{"compound": "La2BiSbTe2", "space_group": "P-4m2", "system": "Bi_La (q = 0), 24-atom host supercell, chemical potentials taken from the elemental phases", "method": "PBEsol", "formation energy [eV]": 4.06}
{"compound": "AgCd3PS6", "space_group": "Cc", "system": "neutral Li interstitial, 44-atom cell, from the pure elements", "method": "WC", "remark": "doubtful: it includes the strain energy of another functional's geometry", "formation energy [eV]": -0.85}
{"compound": "In6AlAs2Sb5", "space_group": "Cm", "system": "Vac_In (q = 0) (site 4 of 6), 42-atom host supercell, chemical potentials taken from the elemental phases", "method": "MACE-MPA-0+D3(BJ) (machine-learned potential)", "formation energy [eV]": 1.27}
{"compound": "CdZn7S6Se2", "space_group": "P1", "system": "neutral Zn vacancy (site 5 of 7), 32-atom cell, from the pure elements", "method": "r2SCAN", "formation energy [eV]": 3.79}
{"compound": "CoC6N6H3", "space_group": "P-31m", "system": "N_i (q = 0), 32-atom host supercell, chemical potentials taken from the elemental phases", "method": "HSE06", "remark": "doubtful: it includes the strain energy of another functional's geometry", "formation energy [eV]": 5.51}
{"compound": "TiTaMo2Al8", "space_group": "Imm2", "system": "Vac_Al (q = 0) (next to 8 Al, 2 Mo, 1 Ta and 1 Ti), 36-atom host supercell, chemical potentials taken from the elemental phases", "method": "BLYP", "remark": "doubtful: it includes the strain energy of another functional's geometry", "formation energy [eV]": 0.48}
{"compound": "Ga4P3Sb", "space_group": "I-42m", "system": "neutral P vacancy (site 1 of 2), 32-atom cell, from the pure elements", "method": "HSE06", "remark": "doubtful: it includes the strain energy of another functional's geometry", "formation energy [eV]": 3.49}
{"compound": "InGa4P2As3", "space_group": "I-4m2", "system": "P_Ga (q = 0) (next to 4 As), 50-atom host supercell, chemical potentials taken from the elemental phases", "method": "r2SCAN", "remark": "doubtful", "formation energy [eV]": 2.85}
{"compound": "Y3Zn2Ga", "space_group": "P4/mmm", "system": "Y_Zn (q = 0), 24-atom host supercell, chemical potentials taken from the elemental phases", "method": "PBEsol", "formation energy [eV]": 1.99}
{"compound": "Ga5AlSb6", "space_group": "Pm", "system": "Ga_Sb (q = 0) (site 3 of 6), 24-atom host supercell, chemical potentials taken from the elemental phases", "method": "HSE06", "remark": "doubtful: it includes the strain energy of another functional's geometry", "formation energy [eV]": 1.94}
{"compound": "LaVO4", "space_group": "I41/a", "system": "Va_La (q = 0), 48-atom host supercell, chemical potentials taken from the elemental phases", "method": "WC", "remark": "doubtful: it includes the strain energy of another functional's geometry", "formation energy [eV]": 14.68}
{"compound": "TiMo4S8Se2", "system": "Se_Mo (q = 0) (site 3 of 4) in a sheet, 30-atom host supercell, chemical potentials taken from the elemental phases", "method": "r2SCAN", "formation energy [eV]": 6.19}
{"compound": "Ca6Au5Cu", "space_group": "Cmmm", "system": "Ca_Au (q = 0) (site 1 of 3), 36-atom host supercell, chemical potentials taken from the elemental phases", "method": "r2SCAN", "remark": "doubtful", "formation energy [eV]": 2.07}
{"compound": "Y5Zr3N8", "space_group": "R-3m", "system": "Vac_Y (q = 0) (site 2 of 3), 32-atom host supercell, chemical potentials taken from the elemental phases", "method": "PBEsol", "formation energy [eV]": 5.26}
{"compound": "Sc5Ga2Te", "space_group": "Fmmm", "system": "neutral Ga vacancy, 32-atom cell, from the pure elements", "method": "r2SCAN", "formation energy [eV]": 2.47}
{"compound": "Sc2Ga2GeO8", "space_group": "C2/m", "system": "Vac_Sc (q = 0), 26-atom host supercell, chemical potentials taken from the elemental phases", "method": "PBEsol", "formation energy [eV]": 12.80}